O vacancy near the interface of Hf0.5Zr0.5O2/SiO2 on the Si(001) substrate, 2.1 Å into the amorphous SiO2 from interface 2, the first interface of SiO2 with Hf0.5Zr0.5O2, at a site bonded to 2 Si, Fermi level at the VBM of Si, against O2 molecules | r2SCAN (remark: one site in one model; not checked against measurements) | formation energy of the 0 charge state 5.28 eV
hydroxylated (101) face of α-cristobalite SiO2 with 4.9 OH nm⁻² present as single silanols, band of the O-H stretch of OH bonded to Si (one mode per cell) at the reacting site before the step In-O-H* + HfCl4 → In-O-HfCl3* + HCl (earlier: InMe3 binds at O-H and loses Me as CH4, then H2O replaces the grafted group's Me with OH, releasing CH4 (twice)), 1.6 nm² surface cell | rev-vdW-DF2 (remark: such values missed their lab check in r2SCAN+rVV10) | ν̃_harm 3666 cm⁻¹
TiN/o-ZrO2/TiN stack in short circuit ((001)-oriented Pca2_1 film, Ti-terminated (111) electrodes), 8 cation planes thick, rock-salt TiN strained to fit the film, abrupt single-domain model, polarization counted from cubic fluorite, with 1/2 F added for each outermost cation at its top interface, polarized toward the top interface, planes counted from the interface that the polarization points away from | r2SCAN+rVV10 (remark: not checked against measurements) | average cation Bader charge in cation layer 1 2.23 e | average cation Bader charge in cation layer 2 2.67 e | average cation Bader charge in cation layer 3 2.68 e | average cation Bader charge in cation layer 4 2.68 e | average cation Bader charge in cation layer 5 2.68 e | average cation Bader charge in cation layer 6 2.68 e
MgO, vanadium-on-Mg substitution, most stable geometry for each charge state | r2SCAN (remark: the supercell may bias an open shell's anisotropy; not checked against measurements) | elastic dipole P at charge 0, with Pij = P δij (positive for expansion of the host) 1.8 eV
In-Ga-Zn oxide (amorphous, 3:2:1 metal atomic ratio), O atom (bonded to 3 In and 1 Zn; 3.53 Å from the defect) at an O vacancy holding one H (charge +1; as H on metal; the missing O was bonded to 1 Ga and 3 Zn; nearest metals Ga at 1.8 Å, Zn at 2.1 Å, Zn at 2.4 Å, Zn at 2.5 Å and In at 3.2 Å) | HSE06 on r2SCAN geometries (remark: such values missed their lab check; a learned potential made the glass) | nuclear quadrupole coupling constant C_Q of ¹⁷O 2.14 MHz
amorphous In-Ga oxide (In:Ga = 3:1), O atom (bonded to 2 In and 1 Ga at 1.85 to 2.25 Å), defect-free, quenched sample 8 | HSE06 on r2SCAN geometries (remark: such values missed their lab check; a learned potential made the glass) | nuclear quadrupole coupling constant C_Q of ¹⁷O -3.14 MHz
Ga2O3 in the amorphous phase, 13 O atoms (those within 4 Å of the defect) at an O vacancy (charge 0; the missing O was bonded to 2 Ga; nearest metals Ga at 1.4 Å, Ga at 1.6 Å, Ga at 2.7 Å, Ga at 3.6 Å and Ga at 3.6 Å) | r2SCAN (remark: not checked against measurements; a learned potential made the glass) | average initial-state O 1s BE shift vs. the same atoms in the defect-free cell -0.02 eV
amorphous ternary oxide containing indium and gallium in a mole ratio of 2 to 1, In atom (bonded to 4 O and 1 H; to 5 O without the defect; 1.82 Å from the defect) at an O vacancy with one H 4.3 Å away (charge -1; as H on metal; the missing O was bonded to 2 In and 1 Ga; the metals nearest to the vacant site are In at 1.8 Å, In at 2.0 Å, In at 2.2 Å, In at 2.3 Å and In at 3.8 Å) | r2SCAN (remark: not checked against measurements; a learned potential made the glass; it may ionize in a larger cell; metals trap two of the electrons, and in HSE06 such forms are almost never as stable as charge +1; without the cell's charged background, about 0.2 eV higher per unit of positive charge; with the core hole its sign may differ) | In 1s binding energy shift in the initial-state approximation, relative to the In mean in the pristine film 0.24 eV | initial-state indium 1s core-electron binding energy minus that of the same atom without the defect 0.11 eV
bare, unpassivated (-111) surface of the monoclinic polymorph of HfO2, surface O atom (bonded to 2 Hf, and to Si of the adsorbate; 0.1 Å above the adsorbate-free surface's top heavy atom) beside reacted SiMe2Cl2 (split into C2H6ClSi (on Hf and O) and Cl (on Hf)), adsorbate coverage of 0.76 per nm² | r2SCAN on r2SCAN+rVV10 geometries (remark: other products may be lower) | Q_Bader of O (ground state) -1.51 e | Bader charge on O in the core-hole state, including the charge of the hole -0.89 e
the reaction CH3CH2I* → CH2CH2I* + H* on Ru(0001) precovered with 9.8 CO per nm², 1.02 nm² cell | optB88-vdW//rev-vdW-DF2 (remark: the same calculation in rev-vdW-DF2 missed its lab check on clean surfaces' barriers; any barrier to entering the layer is left out; only an estimate, as no saddle converged; further bonds break past the saddle) | ETS relative to the gas-phase reactant -0.08 eV
interstitial chlorine just below the silicon-terminated (011) surface of PtSi, cell axes with b < a < c, 1.3 Cl/nm², most stable site 2.37–4.73 Å below the surface | rev-vdW-DF2 (remark: metastable, as a structure with a displaced host atom lies lower) | max. host atom displacement 1.06 Å | elastic strain energy stored in the host lattice 3.90 eV
surface reaction Ni(PF3)4_ads → Ni(PF3)3_ads + PF3_ads at the Ni/Si-terminated (111) surface of NiSi | harmonic transition-state theory on optB88-vdW//rev-vdW-DF2 (remark: the same calculation in rev-vdW-DF2 missed its lab check on barriers) | log10 of the reactive sticking coefficient at 300 °C -7.4